First-principles data

Q: What does r²SCAN give for perovskite-type RbNbO3 [Amm2] (+2.4% uniaxial strain along [001])?
A: The computed smallest direct gap is 3.673 eV.

Q: What does GGA-PBE give for trigonal CdZnSeTe [P3m1]?
A: The lattice constant a is 4.362 Å, the lattice constant c is 7.149 Å, the density is 5.419 g/cm³ and the mean distance to the nearest neighbour is 2.582 Å.

Task: estimate the r²SCAN result for orthorhombic HfZr₃O₈ [Amm2] ((010)-plane biaxial strain: +1%, cell clamped out of plane).
Answer: computed smallest direct gap 4.732 eV

Task: estimate the WC result for rhombohedral CoNi₂Cu₂ [R3̄m] (remark: doubtful: it includes the strain energy of another functional's geometry).
Answer: formation energy 0.01 eV/atom

Q: What does GGA-PBEsol give for bcc In?
A: The density of states within about 0.2 eV of the Fermi level is 0.466 states/eV per atom, the mean Fermi velocity is 15.08 10⁵ m/s, the elastic constant C11 is 43.92 GPa, the elastic constant C12 is 47.66 GPa and the elastic constant C44 is 10.87 GPa.

Task: estimate the revPBE+D3(BJ) result for hexagonal Al₂SeS [P6̄m2] (biaxial ε∥ = +2.25%, (0001) plane).
Answer: energy relative to the unstrained cell 8.844 meV/atom and mean in-plane stress, positive in tension 2.781 GPa

Q: What does GGA-PBEsol give for monoclinic Pb₂TeSeO₆ [Pm] (uniaxial [010] strain of -2%)?
A: The volume is 16.0 Å³/atom.

Q: What does MACE-MPA-0 (machine-learned potential) give for orthorhombic Ga₃AlN₂Sb₂ [Cmm2] (remark: doubtful: it relaxed to a cell whose proportions differ from the given one's by over 8%)?
A: The volume is 18.8 Å³/atom.

Q: What does GGA-PBE give for hexagonal Zr₂VC [P6₃/mmc]?
A: The density of states within about 0.2 eV of the Fermi level is 0.982 states/eV per atom, the spin polarisation near the Fermi level is 42.38 % and the largest spin moment on one atom is 1.142 μB.

Task: estimate the PET-OMat-S (machine-learned potential) result for rhombohedral Sc₂In₂AlN₅ [R3m] (biaxial ε∥ = +1.2%, (0001) plane).
Answer: energy relative to the unstrained cell 4.455 meV/atom and mean in-plane stress, positive in tension 5.023 GPa

Task: estimate the HSE06@PBE result for wurtzite ZnSe [P6₃mc] (biaxial ε∥ = -1.2%, (101̄0) plane).
Answer: computed band gap 2.20 eV
In the lab, unstrained ZnSe (wurtzite, P63mc) shows a band gap of 2.8 eV (0 K, direct).

Task: estimate the GGA-PBEsol result for orthorhombic CoCu₂Ni [Cmmm].
Answer: net magnetic moment 0.52 μB/atom

Q: What does AM05 give for Ir3Ge7-type Mo₃Sb₇ (at p = 3 GPa) (remark: doubtful)?
A: The density of states within about 0.4 eV of the Fermi level is 0.716 states/eV per atom.

Q: What does r²SCAN+rVV10 give for tetragonal TiCo₃ [I4/mmm] (remark: doubtful)?
A: The density of states within about 0.2 eV of the Fermi level is 0.793 states/eV per atom, the mean Fermi velocity is 3.187 10⁵ m/s, the spin polarisation near the Fermi level is -62.86 % and the largest spin moment on one atom is 1.529 μB.

Q: What does MACE-MPA-0 (machine-learned potential) give for trigonal HfTaMoC₃ [P3̄m1] (at p = 15 GPa)?
A: The volume is 11.0 Å³/atom.

Task: estimate the GFN1-xTB (tight binding) result for β-Ga₂O₃ ((100)-plane biaxial strain: +2%, cell clamped out of plane).
Answer: energy relative to the unstrained cell 6.622 meV/atom and mean in-plane stress, positive in tension 4.448 GPa